Calculated properties

## β-Si3N4(0001) with 6.0 NH2 and 6.0 NH per nm², band of the symmetric N-H stretch of NH2 bonded to Hf (the higher in wavenumber of 2 such; one mode per cell) at the reacting site before the step N-HfCl(NH2)2* + NH3 → N-Hf(NH2)3* + HCl (earlier: HfCl4 binds at N-H and loses Cl as HCl, then NH3 replaces the grafted group's Cl with NH2, releasing HCl (twice)), 1.5 nm² cell
DFT (PBEsol) results
remark: not checked against measurements
IR band intensity per simulation cell (electric field along the surface normal): 0.2 km/mol

## OH-terminated α-cristobalite SiO$_2$(101) with 4.9 single Si-OH groups per nm², band of the rock of OH2 bonded to La (mixed with the wag of OH2 bonded to La; one mode per cell) at the reacting site before the step La-O-H* + HfCl4 → La-O-HfCl3* + HCl (earlier: LaCp3 binds at O-H and loses Cp as CpH, then H2O replaces the grafted group's Cp with OH, releasing CpH (twice)), supercell cross-section 1.6 nm²
rev-vdW-DF2 results
remark: not checked against measurements; other bonds also changed, which the equation doesn't show; less sure, as it couples to atoms that were held
IR band intensity per simulation cell (electric field along the surface normal): 41 km/mol

## hydroxylated α-Al$_2$O$_3$(0001) surface with 15.3 bridging OH groups per nm², band of the twist of CH2 bonded to C and Ru (mixed with the rock of CH3 bonded to C; rock of CH2 bonded to C and Ru; one mode per cell) at the reacting site after the step Ru(dmbd)(CO)3 → Ru(dmbd)(CO)2* + CO (dmbd = 2,3-dimethylbutadiene), supercell cross-section 1.4 nm²
rev-vdW-DF2 results
remark: not checked against measurements; the product may have lower forms
IR band intensity per simulation cell (electric field along the surface normal): 1.5 km/mol

## (001) face of silicon (2×1 structure, rest of the surface covered with H), band of the rock of GeH3 bonded to Si (mixed with the motion of the slab's own bonds; 4 modes per cell) at the reacting site after the step Ge2H6(g) → GeH3* + GeH3* (at the two atoms of one dimer (bare Si and bare Si)), supercell cross-section 2.4 nm²
r²SCAN+rVV10 results
remark: not checked against measurements; the product may have lower forms
IR band intensity per simulation cell (electric field along the surface normal): 0.9 km/mol

## amorphous InGaZnO$_4$ with 6.9 OH/nm², band of the antisymmetric Si-H stretch of SiH2 bonded to two O (one mode per cell) at the reacting site after the step O-SiH3* + H2O → O-SiH2(OH)* + H2 (earlier: SiH3(NiPr2) binds at O-H and loses NiPr2 as HNiPr2), supercell cross-section 1.2 nm²
DFT (PBEsol) results
remark: not checked against measurements; one small patch, and a learned potential made the glass; the product may have lower forms; rough, from few k-points
infrared band strength per cell, summed over the two in-plane axes: 64 km/mol

## HfO$_2$($\bar{1}$11) (monoclinic, hydroxylated, terminal OH 2.3/nm², bridging OH 2.3/nm²), band of the scissor of CH2 bonded to Al and C (2 modes per cell) at the reacting site after the step O-H* + AlEt3 → O-AlEt2* + C2H6, supercell cross-section 1.3 nm²
rev-vdW-DF2 results
remark: not checked against measurements; the product may have lower forms
IR band intensity per simulation cell (electric field along the surface normal): 4.4 km/mol

## W(110) (clean), band of the Hf-Cl stretch of Cl bonded to Hf and W (one mode per cell) at the reacting site after the step HfCl4 → HfCl3* + Cl*, supercell cross-section 1.1 nm²
r²SCAN+rVV10 results
remark: not checked against measurements; the product may have lower forms
IR band intensity per simulation cell (electric field along the surface normal): 2.3 km/mol

## (10$\bar{1}$0) face of AlN whose topmost Al atoms each carry one NH$_2$ and whose topmost N atoms each carry one H, band of the antisymmetric Al-N stretch of NH bonded to three Al (one mode per cell) at the reacting site after the step N-H* + HfCl4 → N-HfCl3* + HCl, supercell cross-section 0.9 nm²
DFT (PBEsol) results
remark: not checked against measurements; the product may have lower forms; less sure, as it couples to atoms that were held; rough, from few k-points
infrared band strength per cell, summed over the two in-plane axes: 63 km/mol

## bare Ru(0001), band of the symmetric Ru-Si stretch of SiH bonded to three Ru (one mode per cell) at the reacting site after the step SiH3* → SiH2* + H* (earlier: SiH4 dissociates at its bond to H), 1.0 nm² cell
rev-vdW-DF2 results
remark: not checked against measurements; other bonds also changed, which the equation doesn't show; the product may have lower forms
IR band intensity per simulation cell (electric field along the surface normal): 2.7 km/mol

## bare Al(111), band of the rock of CH3 bonded to Si (the highest in wavenumber of 3 such; 3 modes per cell) at the reacting site before the step SiMe3* → SiMe2* + Me* (earlier: SiMe3(NMe2) dissociates at its bond to NMe2), 1.1 nm² cell
DFT (PBEsol) results
remark: not checked against measurements
IR band intensity per simulation cell (electric field along the surface normal): 81 km/mol

## Mo(110) (clean), band of the Si-C stretch of CH3 bonded to Si (one mode per cell) at the reacting site after the step SiMe3(NMe2) → SiMe3* + NMe2*, supercell cross-section 1.1 nm²
DFT (PBEsol) results
remark: not checked against measurements; the product may have lower forms
IR band intensity per simulation cell (electric field along the surface normal): 2.3 km/mol

## TiN(111) with a full layer of O on the sites of the next N layer and H on one O in three, band of the antisymmetric C-H stretch of CH3 bonded to Si (6 modes per cell) at the reacting site after the step O-H* + SiMe3(NMe2) → O-SiMe3* + HNMe2, supercell cross-section 0.9 nm²
rev-vdW-DF2 results
remark: not checked against measurements; an idealized termination; the product may have lower forms
IR band intensity per simulation cell (electric field along the surface normal): 5.8 km/mol

## otherwise hydrogen-terminated Ge(110) surface, band of the bend of GeH bonded to three Ge (4 modes per cell) beside the reacting site before the step Si2H6(g) → Si2H5* + H* (at two bonded surface atoms (bare Ge and bare Ge)), supercell cross-section 1.4 nm²
r²SCAN+rVV10 results
remark: not checked against measurements
IR band intensity per simulation cell (electric field along the surface normal): 2.4 km/mol